Formula; Symmetry; Functional; Remark; Energy of formation [eV per atom]
Ta2Pd intermetallic; I4/mcm, no. 140; DFT-HSE06; doubtful: it includes the strain energy of another functional's geometry; -0.17